Calculated properties

Calculations on LaGaBi$_2$ [P4/mmm] with r2SCAN+rVV10 yield an interband ε$_2$ at 3 eV of 14 and an interband ε$_2$ at 5 eV of 6.6.